SiS2 in P63/mmc by r²SCAN+D3(BJ) -> relative energy E_rel (reference: P6322 structure) 273.1 meV per atom